DFT results

| crystal | system | method | remark | ΔE of ligand uptake [eV] |
|---|---|---|---|---|
| beta-ZrF<sub>4</sub> (-111) | reaction ZrH* + F* + SiH4(g) → ZrH2* + SiH3F(g) at a top Zr atom (originally bonded to 6 F), 1.80 nm² supercell | ωB97M-V//r2SCAN+rVV10 | not checked against measurements | 1.04 |
| fluorinated α-Al2O3(0001), with 15.3 F per nm² | reaction Al(OiPr)2* + F* + iPrOH(g) → Al(OiPr)3* + HF(g) at a top Al atom (originally bonded to 3 O and 3 F), 1.37 nm² cell | RPBE//r2SCAN+rVV10 | not checked against measurements; a state may be metastable | 2.56 |
| clean (111) surface of bixbyite Y<sub>2</sub>O<sub>3</sub> | reaction YCl3* + PEt3(g) → YCl3(PEt3)* at a top Y atom (originally bonded to 5 O), 1.94 nm² supercell | RPBE//r2SCAN+rVV10 | not checked against measurements; a state may be metastable | 0.18 |
| m-ZrO<sub>2</sub>(-111), clean surface | reaction Zr(acnac)2* + Hacnac(g) → Zr(acnac)3* + H* (on O) (acnac = 4-iminopent-2-en-2-olate) at a top Zr atom (originally bonded to 6 O), 1.33 nm² supercell | HSE06-D3(BJ)//r2SCAN+rVV10 | not checked against measurements; a state may be metastable; crowded by its periodic images; the last uptake includes an O atom's return to its site | -0.63 |
| CuCl2(001) | reaction Cu* + Cl* + H2O(g) → Cu(OH)* + HCl(g) at a top Cu atom (originally bonded to 4 Cl), 1.67 nm² cell | HSE06-D3(BJ)//r2SCAN+rVV10 | not checked against measurements; a lower magnetic state may exist | 0.56 |
| NiF2(110) | reaction Ni(Me2amd)* + F* + H(Me2amd)(g) → Ni(Me2amd)2* + HF(g) (Me2amd = N,N'-dimethylacetamidinate) at a top Ni atom (originally bonded to 5 F), 1.20 nm² cell | r2SCAN+rVV10 | not checked against measurements; crowded by its periodic images | 1.11 |
| β-ZrF<sub>4</sub>(100) decorated with a single ZrF<sub>4</sub> unit | reaction Zr* + F* + SiI4(g) → ZrI* + SiFI3(g) at the added Zr atom (originally bonded to 6 F), 1.54 nm² supercell | r2SCAN+rVV10 | not checked against measurements | -0.18 |
| adsorbate-free β-Ga<sub>2</sub>O<sub>3</sub>(010) | reaction GaCl3(CH3CN)* + CH3CN(g) → GaCl3(CH3CN)2* at a top Ga atom (originally bonded to 3 O), 1.37 nm² supercell | r2SCAN+rVV10 | not checked against measurements; a state may be metastable; the surface is metastable, as it has a lower form | -0.67 |
| CaF<sub>2</sub> (111) | reaction CaI* + F* + SiI4(g) → CaI2* + SiFI3(g) at a top Ca atom (originally bonded to 7 F), 1.52 nm² supercell | HSE06-D3(BJ)//r2SCAN+rVV10 | not checked against measurements; a state may be metastable | -0.65 |
| InF<sub>3</sub> (01-12) | reaction In* + F* + CH3SH(g) → In(SCH3)* + HF(g) at a top In atom (originally bonded to 6 F), 1.17 nm² supercell | RPBE//r2SCAN+rVV10 | not checked against measurements | -0.06 |
| fivefold site on the (100) surface of ScF<sub>3</sub> | reaction Sc* + F* + NH3(g) → Sc(NH2)* + HF(g) at a top Sc atom (originally bonded to 5 F), 1.62 nm² supercell | HSE06-D3(BJ)//r2SCAN+rVV10 | not checked against measurements; includes a rearrangement of the surface | 1.02 |
| α-AlF<sub>3</sub>(11-20) slab | reaction AlBr* + F* + HBr(g) → AlBr2* + HF(g) at a top Al atom (originally bonded to 5 F), 1.39 nm² supercell | rev-vdW-DF2//r2SCAN+rVV10 | not checked against measurements; a state may be metastable | 0.81 |
| F-terminated bixbyite In<sub>2</sub>O<sub>3</sub>(111) (3.4 F nm⁻²) | reaction InI2* + F* + HI(g) → InI3* + HF(g) at a top In atom (originally bonded to 3 O and 3 F), 1.78 nm² supercell | HSE06-D3(BJ)//r2SCAN+rVV10 | not checked against measurements; a state may be metastable | -0.72 |
| MgO(100) at zero adsorbate coverage | reaction MgCl2* + en(g) → MgCl2(en)* (en = ethylenediamine) at a top Mg atom (originally bonded to 5 O), 1.41 nm² supercell | HSE06-D3(BJ)//r2SCAN+rVV10 | not checked against measurements; a state may be metastable | -1.67 |
| CuO(111) at zero adsorbate coverage | reaction CuCl2* + NH3(g) → CuCl2(NH3)* at a top Cu atom (originally bonded to 3 O), 1.39 nm² supercell | rev-vdW-DF2//r2SCAN+rVV10 | not checked against measurements; a state may be metastable; its electronic state is in doubt; r2SCAN+rVV10 distorts this crystal's cell | -0.65 |
| F-covered GaN(0001) having three F atoms for each four uppermost Ga | reaction Ga* + F* + HI(g) → GaI* + HF(g) at a top Ga atom (originally bonded to 3 N and 3 F), 1.40 nm² supercell | HSE06-D3(BJ)//r2SCAN+rVV10 | not checked against measurements; the polar slab has an unscreened field | -1.22 |
| fluorinated anatase TiO<sub>2</sub>(101), with 10.3 F per nm² | reaction Ti* + F* + HCOOH(g) → Ti(HCOO)* + HF(g) at a top Ti atom (originally bonded to 4 O and 2 F), 1.16 nm² supercell | HSE06-D3(BJ)//r2SCAN+rVV10 | not checked against measurements | 0.40 |
| bare rutile SnO2(110) | reaction Sn(OiPr)2* + iPrOH(g) → Sn(OiPr)3* + H* (on O) at a top Sn atom (originally bonded to 5 O), 1.29 nm² cell | r2SCAN+rVV10 | not checked against measurements; a state may be metastable; sensitive to the slab's thickness | -0.94 |
| YF<sub>3</sub>(010) + 1 YF<sub>3</sub> unit | reaction YCl2* + F* + HCl(g) → YCl3* + HF(g) at the added Y atom (originally bonded to 6 F), 1.66 nm² supercell | RPBE//r2SCAN+rVV10 | not checked against measurements; a state may be metastable | 0.50 |
| amorphous-phase HfOF<sub>2</sub> | reaction Hf* + NH3(g) → Hf(NH3)* at a top Hf atom (originally bonded to 6 F), 1.39 nm² supercell | rev-vdW-DF2//r2SCAN+rVV10 | not checked against measurements; a state may be metastable; one site of one small amorphous model | -1.28 |
| SnF<sub>4</sub> (001) | reaction Sn(HCOO)* + F* + HCOOH(g) → Sn(HCOO)2* + HF(g) at a top Sn atom (originally bonded to 6 F), 1.65 nm² supercell | RPBE//r2SCAN+rVV10 | not checked against measurements | 0.41 |
| ZnF<sub>2</sub>(110) + 1 ZnF<sub>2</sub> unit | reaction Zn* + F* + HBr(g) → ZnBr* + HF(g) at the added Zn atom (originally bonded to 5 F), 1.65 nm² supercell | ωB97M-V//r2SCAN+rVV10 | not checked against measurements | -0.58 |
| BaF<sub>2</sub> (111) | reaction Ba* + F* + HCOOH(g) → Ba(HCOO)* + HF(g) at a top Ba atom (originally bonded to 7 F), 1.48 nm² supercell | ωB97M-V//r2SCAN+rVV10 | not checked against measurements | 0.17 |
| beta-PbF<sub>2</sub> (111) | reaction PbI* + F* + HI(g) → PbI2* + HF(g) at a top Pb atom (originally bonded to 7 F), 1.35 nm² supercell | RPBE//r2SCAN+rVV10 | not checked against measurements; may include a rearrangement of the surface | -0.34 |